Formula	Space group	measured	Method	Remark	Heat of formation [eV/atom]
Ba2SrTi3O9	P4mm	-	SevenNet-l3i5+D3(BJ) (machine-learned potential)	-	-3.20
rocksalt silicon carbide	No. 225	SiC (phase not stated): formation enthalpy = -65.3 kJ/mol, or -0.338 eV/atom (298 K, marked uncertain)	LAK	doubtful: it includes the strain energy of another functional's geometry	0.61
rhombohedral LiAgCl₂ (lithium silver chloride)	No. 166	-	LAK	doubtful: it includes the strain energy of another functional's geometry	-1.45
tetragonal SnGeO₂	No. 129	-	r²SCAN	doubtful: it includes the strain energy of another functional's geometry	-1.19